Simulation summary

| compound | case | method | remark | principal HFCC A(⁷⁵As), smallest in magnitude [MHz] | intermediate-magnitude principal value of the ⁷⁵As hyperfine tensor [MHz] | arsenic-75 hyperfine tensor eigenvalue with the largest absolute value [MHz] |
|---|---|---|---|---|---|---|
| cubic gallium monoarsenide | Si_As–O_As, charge -1, spin 1/2, about C1 symmetry, nucleus: As with 4 Ga at 2.44 to 2.46 Å, 2.46 Å from the atom with the most spin | HSE06 | this charge is never the stable one; the isotropic part lacks core polarization; in a test radical the isotropic part was over 25% off the all-electron value | 77.6 | 82.3 | 127 |